Compound	Space group	Theory	Result
Zr3CaN4	P6_3/mmc	r²SCAN	unscreened Drude plasma frequency ħω_p 4.47 eV; smallest principal value of unscreened ħω_p 3.63 eV; lowest volume plasmon energy Ep 2.25 eV; energy width of the transparent range above the plasmon 0.34 eV; −ε′/ε″ (633 nm) 2.5; solar absorptance αs (opaque) 40 %
LiClO4·H2O	C2/c	r²SCAN	average electron effective mass 0.67 m_e